Simulation summary

ordered Sc0.5Al0.5N [R-3m, rhombohedral], neutral O interstitial defect (O_i), periodic cell with 28 atoms; PBEsol; calculated width of the largest electronic gap close to EF: 1.125 eV; calculated occupied-unoccupied gap: 1.125 eV
h-MgO [P63/mmc, hexagonal], (10-10) facet, 18.3 Å thin film; PBE; surface formation energy: 1.07 J/m2 [experiment: MgO (Fm-3m): mean surface energy 1 J/m² (298 K)]
Co3NiGeSi3 [Pm]; PET-OMat-S (machine-learned potential); atomic volume: 12.2 Å³ per atom
ordered Hf0.5Ti0.5O2 [C2/m, monoclinic], (001) facet, 13.0 Å thin film; PBE; avg. NN distance rNN: 1.902 angstrom; distance between the top and bottom atomic planes of the slab: 12.88 angstrom; minimum distance between any two atoms: 1.619 angstrom
ordered MoSe0.5Te1.5 [Pmm2, orthorhombic], substitutional P impurity at the Te site (PTe) (site 1 of 3), 1 in every 12 substituted; rev-vdW-DF2; a-axis length: 3.466 angstrom; cell length b: 13.66 angstrom; lattice parameter c: 5.997 angstrom; average of the 3 shortest interatomic distances from the doping site: 2.392 angstrom; relative change in volume per atom: -2.192 %
CoAgAl2 intermetallic [P4/mmm, tetragonal], (110) facet, 4.0 Å thin film; LDA (remark: doubtful: it includes the strain energy of another functional's geometry); surface formation energy: 1.79 J/m2
Al2 N1 P1 [R3m, rhombohedral], neutral P vacancy (VP), 28-atom supercell, +0.75% in-plane biaxial strain, (0001)-oriented in the ordered crystal's frame, pure-element reservoirs; PBEsol+D3(BJ) (remark: doubtful: it includes the strain energy of another functional's geometry); formation energy: 1.85 eV
sodium lithium rhodium oxide (Na2LiRh3O6) [C2/m, monoclinic], (010) facet, 9.4 Å thin film; r2SCAN+D3(BJ)-ATM; calculated direct band gap: 0.255 eV
hexagonal La2O3 [P-3m1, trigonal], (0001) facet, 12.4 Å thin film; r2SCAN+D3(BJ)-ATM; ionisation energy: 5.73 eV
Ag1 F2 H1 [R-3m, rhombohedral]; PBEsol; calculated width of the largest electronic gap close to EF: 1.588 eV; calculated occupied-unoccupied gap: 1.588 eV
ordered Ge0.8Si0.2 [Imma, orthorhombic], neutral Si self-interstitial (Si_i), Si-rich limit, 30-atom supercell; RPBE (remark: doubtful: it includes the strain energy of another functional's geometry); formation energy: 3.85 eV
ordered W0.5Mo0.5 [Cmmm, orthorhombic]; PBE; heat of formation: 0.00 eV per atom
Ba5Si3 [P4/ncc], As substituting for Si (next to 1 Si), 1 in 12; PBEsol; D(E) averaged from about 0.4 eV below to about 0.4 eV above EF: 0.626 states/eV per atom
Fe2CoPd intermetallic [P4/mmm, tetragonal], (110) facet, 5.8 Å thin film; PBE; electron work function: 4.70 eV
Ge2 Si2 Ti1 Zr1 [C2, monoclinic], (100) facet, 10.9 Å thin film; LDA; D(E) averaged from about 0.2 eV below to about 0.2 eV above EF: 0.494 states/eV per atom
lithium lanthanum silicide (Li5LaSi4) [P4/m, tetragonal]; r2SCAN+D3(BJ) (remark: doubtful: it includes the strain energy of another functional's geometry); heat of formation: -0.15 eV per atom
titanium chromium nitride (TiCrN2) [P4/mmm, tetragonal], (110) facet, 6.2 Å thin film; PBEsol; avg. NN distance rNN: 2.041 angstrom; distance between the top and bottom atomic planes of the slab: 4.264 angstrom; minimum distance between any two atoms: 1.967 angstrom
Zn2SnSiO6 [R3], neutral Si interstitial, 40-atom cell, from the pure elements; PET-OMat-S (machine-learned potential); formation energy: 3.27 eV
strontium selenide (SrSe) [Fm-3m, cubic], neutral Sr vacancy (VSr), periodic cell with 32 atoms; LDA; average nearest-neighbor outward relaxation at the defect site: 0.074 angstrom; largest atomic shift in the host crystal: 0.074 angstrom
C2 Ge1 Si2 Sn1 [Cm, monoclinic]; PET-OMat-S (machine-learned potential); Hill-averaged shear modulus GH: 76.47 GPa; E_Hill: 188.7 GPa
CoCuAl intermetallic, (100)-oriented slab, ~7 Å thick; vdW-DF (remark: doubtful); calculated bandgap: 0.00 eV
As1 Ga1 In1 Sb1 [Pmm2, orthorhombic]; SevenNet-l3i5+D3(BJ) (machine-learned potential); atomic volume: 28.6 Å³ per atom
vanadium selenide (VSe), (11-20)-oriented slab, ca. 7 Å thick, outermost selenium exchanged for phosphorus; PBE; calculated bandgap: 0.00 eV
rock-salt PbSe [Fm-3m], (110) surface, 19.2 Å film; LDA; surface formation energy: 0.53 J/m2
Br1 Pb1 S2 Sb1 [C2/m, monoclinic], (100) facet, 6.8 Å thin film; PBE; EA: 4.76 eV
MnNiF4 [Cmmm], neutral F interstitial, 24-atom cell, from the pure elements; PBEsol; formation energy: -1.00 eV
ordered Ga0.2Al0.8Sb [Cm, monoclinic], neutral Ga self-interstitial (Ga_i), periodic cell with 30 atoms; PBE; calculated width of the largest electronic gap close to EF: 0.852 eV; calculated occupied-unoccupied gap: 0.000 eV [experiment: Ga0.2Al0.8Sb (alloy, F-43m): band gap 1.49 eV (300 K, cast ingot, p-type 8.6e17 to 2.8e18 cm-3, optical)]
ordered Hf0.5Zr0.5O2 [P21/m, monoclinic]; HSE06; calculated bandgap: 5.93 eV
bulk Janus 3R-MoSSe, 2D sheet, 2 ML; MACE-MPA-0+D3(BJ) (machine-learned potential); cleavage energy Ecl: 0.58 J/m2
CoNiAl5 intermetallic [Cm, monoclinic]; PBEsol; heat of formation: -0.21 eV per atom
indium copper oxide (InCu3O2) [R-3m, rhombohedral], (0001) facet, 13.1 Å thin film; PBE+U+D3(BJ); EA: 3.69 eV
ordered Sc0.5In0.5N [P4/mmm, tetragonal], (110) facet, 9.1 Å thin film; PBE; EA: 3.47 eV